Simulation summary

| Crystal | Symmetry | System | Functional | Surface energy [J/m2] |
|---|---|---|---|---|
| Be1 O2 Zn1(110) | No. 122 | 6.1 Å slab | MACE-MPA-0 (machine-learned potential) | 1.17 |